Simulation summary

Compound  Space group  Method  Debye sound velocity [km s⁻¹]  Maximum speed of sound in any direction [km s⁻¹]  min. single-crystal sound speed (all directions) [km s⁻¹]  Longitudinal acoustic impedance of the polycrystalline aggregate [MRayl]  κ_min (Cahill, 300 K) [W/(m K)]
Sr2P2Se6  P2_1/c, monoclinic  r²SCAN+rVV10  2.11  3.84  1.56  15.5  0.44
Ca4HfO6  R-3c, rhombohedral  r2SCAN meta-GGA  3.37  7.56  2.29  27.9  1.02
Ca6TiO8  Fm-3m, cubic  r2SCAN meta-GGA  5.36  8.20  4.79  26.9  1.31
ordered CuTe0.5Se1.5  Cc, monoclinic  r2SCAN meta-GGA  1.94  3.94  1.09  19.9  0.46
BeTe  F-43m, cubic  r2SCAN meta-GGA  3.21  5.07  2.51  24.1  0.69